Simulation summary

Calculations on Ba2CeO4 (I4/mmm) with r²SCAN yield an energy of formation of -3.22 eV/atom.
With r²SCAN+rVV10, we obtain for Cs2PdSb2 (Cmcm) an energy of formation of -0.62 eV/atom.